DFT results

crystal; symmetry; case; functional; remark; apparent carrier density from the size of the mean Hall coefficient at 295 K [×10²² cm⁻³]; Hall mobility at 295 K per nm of mean free path [cm²/(V s)]
LaRhZn; Pnma; r²SCAN geometry, b < a < c setting; r²SCAN + Boltzmann transport with a constant mean free path; "this method missed its lab check; so anisotropic that a polycrystal's value can lie far from the mean"; 1.65; 1.57
Ca5Hg3; I4/mcm; r2SCAN structure; LAK + Boltzmann transport with a constant mean free path; the same calculation in r2SCAN missed its lab check; 3.68; 0.805